Computed values

slab model of the monoclinic ZrO$_{2}$ (101) surface (P21/c, free-standing, 3 cation layers), no adsorbates by one-shot HSE06 on r2SCAN+rVV10 orbitals and geometries (remark: this method missed its lab check; it may have no barrier to the lower form; only metastable; the k-mesh can miss a band edge) → ionization energy from the bulk VBM averaged over both surfaces 8.32 eV
slab model of the monoclinic HfO$_{2}$ (110) surface (P21/c, free-standing, 7 cation layers), no adsorbates by HSE06 on r2SCAN+rVV10 geometries (remark: not checked against measurements; the k-mesh can miss a band edge) → ionisation energy on the higher-vacuum-level side 6.41 eV, lower of the two faces' vacuum levels minus the valence band edge energy 6.36 eV, electron affinity of the surface with the higher vacuum level 1.62 eV, χ (surface with lower E$_{vac}$) 1.56 eV, calculated energy gap (counting any surface states) 4.79 eV
substrate-free Hf$_{0.5}$Zr$_{0.5}$O$_{2}$ film 6 cation layers thick, cut parallel to the (001) plane of the tetragonal P42/nmc crystal, Miller indices referred to a 3.6 × 3.6 × 5.2 Å cell, alternating Hf and Zr planes, 1 O each replaced by 2 Cl per surface per 26 Å² cell by one-shot HSE06 on r2SCAN+rVV10 orbitals and geometries (remark: not checked against measurements; the film left that phase as it relaxed, and what it became depends on the search; the k-mesh can miss a band edge) → ionisation energy (mean of both faces) 9.01 eV, mean of the top- and bottom-surface EAs 3.74 eV, calculated energy gap (counting any surface states) 5.27 eV